tetragonal Nb14WFe (P4/mmm) was studied in r²SCAN, where its mean Bader basin volume V_Bader of Nb equals 17.3 Å3, its mean Bader basin volume V_Bader of W equals 21.0 Å3 and its mean Bader basin volume V_Bader of Fe equals 16.4 Å3.

Within r²SCAN+rVV10, orthorhombic Pa2O2Cl5 (Cmmm) is found to have a mean Bader basin volume V_Bader of Pa of 17.5 Å3, a mean Bader basin volume V_Bader of O of 17.3 Å3 and a mean Bader basin volume V_Bader of Cl of 31.0 Å3.